Simulation summary

PBEsol gives a thin film exposing the (11-20) face of RuRbF$_{6}$ (thickness ≈ 8 Å) a magnetic moment of 0.38 μB/atom.
PBEsol predicts that the (100) surface of Sr2CoTcO6 (I4/m) (5.5 Å film) (remark: not the ground state) has a magnetic moment of 0.20 μB/atom.
HSE06 predicts that the (100) surface of NaNiO2 (Pmmn) (8.4 Å film) has a magnetic moment of 0.42 μB/atom.
PBEsol gives a thin film exposing the (101) face of Co$_{2}$GdB$_{2}$ (thickness ≈ 10 Å, Pt substituted for the outermost Co) a magnetic moment of 1.44 μB/atom.
LDA gives the (10-10) surface of FeCo5 (P-62m) (7.4 Å film) a magnetic moment of 1.81 μB/atom.
r2SCAN+D3(BJ) predicts that a two-dimensional crystal of VHf$_{3}$Te$_{8}$ (R-3m, no. 166) (1-layer) (remark: doubtful) has a magnetic moment of 0.14 μB/atom.
PBEsol gives HoB$_{12}$ (Fm-3m, no. 225) a magnetic moment of 0.28 μB/atom.
GAM predicts that SnCoRhTi (F-43m, no. 216) (remark: not the ground state) has a magnetic moment of 0.49 μB/atom.